Computed values

Si3N4/GaN(1-100) interface with a nearby nitrogen vacancy, d = 4.1 Å from interface 2 into a-Si3N4, local coordination 3 × Si by HSE06 hybrid DFT (remark: one site in one model; shallow levels aren't counted) → stable charge state for E_F from E_V to E_C in GaN 1 e
Ga_Al substitutional defect near the Al2O3/GaN(0001) interface, 2.8 Å inside the a-Al2O3 layer, measured from interface 1 with the Ga-face (0001) of GaN, site bonded to 6 O atoms by r2SCAN meta-GGA (remark: one site in one model; shallow levels aren't counted) → stable charge state for E_F from E_V to E_C in GaN 0.00 e